Simulation summary

compound & symmetry & functional & remark & result \\
\hline
Fm-3m SrF2(110) on F-43m AlAs(110) & - & r2SCAN+rVV10 & - & work of separation 1.10 J/m²; shortest distance across 1.81 Å; interface dipole -3.27 eV \\
I-42m Ag2BaGeS4(100) on F-43m BeTe(111)A, fit 2 & - & r2SCAN+rVV10 with HSE06 band edges & - & valence offset (film less substrate) 0.181 eV; conduction offset (film less substrate) -0.576 eV \\
In$_{0.1875}$Ga$_{0.8125}$As$_{0.375}$Sb$_{0.625}$/Ga$_{0.75}$Al$_{0.25}$Sb (substrate: GaSb(001)) & - & HSE06 + SOC & - & electron barrier from the first layer into the second 0.605 eV; hole barrier from the first layer into the second 0.00218 eV; calculated first layer's gap 0.272 eV; calculated second layer's gap 0.880 eV \\
SnSe$_{2}$/PdSe$_{2}$ bilayer & - & r2SCAN+rVV10 with HSE06 band edges & - & electron barrier from the lower sheet into the upper -1.25 eV \\
interface between Sn$_{0.4}$Si$_{0.6}$O$_{2}$ and GaN & - & dielectric-dependent PBE0 & a learned potential made the glass & calculated insulator gap 6.06 eV \\
KrF$_{2}$(101) on a Zr$_{3}$GeO$_{8}$(001) substrate & - & r2SCAN+rVV10 with HSE06 band edges & - & valence offset (film less substrate) -1.07 eV; conduction offset (film less substrate) -2.14 eV \\
Pnma IrSi(011) on R3m InSe(0001) & - & r2SCAN+rVV10 & - & shortest distance across 2.58 Å; interface dipole 0.484 eV \\
Fe(111)/Ru(0001) interface & - & r2SCAN+rVV10 & - & work of separation 4.31 J/m²; shortest distance across 2.31 Å; contact potential -1.25 eV \\
Al(100)/FeAl$_{6}$(001) interface, coincidence cell 4 & - & r2SCAN+rVV10 & - & work of separation 2.06 J/m²; shortest distance across 2.31 Å; contact potential -0.0895 eV \\
Cr on AlGaAs2(001) & - & r2SCAN with HSE06 band edges & this method failed a lab check: a barrier's change between two contacts on one III–V crystal; this method failed a lab check: a barrier's change between two nitrides or other such compounds on Si or Ge & electron barrier 0.929 eV; hole barrier 0.810 eV \\
CaHI(001) on a SrTiO$_{3}$(100) substrate & - & r2SCAN+rVV10 with HSE06 band edges & - & valence offset (film less substrate) -0.197 eV; conduction offset (film less substrate) 0.382 eV \\
Tm$_{2}$NbCo$_{2}$ & Immm & DFT-r2SCAN & - & bulk modulus 103 GPa \\
Fm-3m KI(110) on Cmcm La3TaO7(110), fit 2 & - & r2SCAN+rVV10 & - & work of separation 0.775 J/m²; shortest distance across 2.44 Å; interface dipole 1.08 eV \\
KLaTe$_{2}$(11-20)/Bi$_{2}$Se$_{3}$O$_{10}$(110) interface & - & r2SCAN+rVV10 & - & work of separation 0.751 J/m²; shortest distance across 2.40 Å; interface dipole -0.911 eV \\
Mg$_{2}$GeO$_{4}$(110)/KNbO$_{3}$(010) interface & - & r2SCAN+rVV10 & - & work of separation 2.98 J/m²; shortest distance across 1.79 Å; interface dipole 0.993 eV \\
OsSi(110)/SrTiO$_{3}$(110) interface & - & r2SCAN+rVV10 & - & work of separation 1.72 J/m²; shortest distance across 1.66 Å; interface dipole 1.46 eV \\